CsKC8N6 [Cm] by r²SCAN (remark: doubtful: the cell and its end members may not have kept one structure) -> alloy formation enthalpy from the P-1 parent compounds KC4N3 and CsC4N3 2.985 meV per atom